We ran DD-PBE0 on HSE06 geometries on a pair made of a germanium atom occupying an aluminum lattice site and a germanium atom occupying an aluminum lattice site in AlN (charge -1, spin 1/2, about Cs symmetry) (remark: this charge is never the stable one) and found that its total spin population on the Al atoms is 0.13 electrons, its total spin population on the Ge atoms is 0.37 electrons and its total spin population on the N atoms is 0.49 electrons.

When a pair made of a magnesium atom occupying an aluminum lattice site and an yttrium atom occupying an aluminum lattice site in alpha-Al2O3 (charge +1, spin 1, about C1 symmetry) is calculated with PBEsol on HSE06 geometries, the total spin population on the Al atoms is -0.02 electrons, the total spin population on the Mg atoms is 0.00 electrons, the total spin population on the O atoms is 2.00 electrons and the total spin population on the Y atoms is 0.02 electrons.